DFT results

With DFT (PBEsol), we obtain for V(Nb)^0 (site 5 of 6) in triclinic Sn3Ga3Nb10 (space group P1, triclinic) (cell size N_atoms = 32) a DOS within ~0.4 eV of E_F of 0.650 states/eV per atom.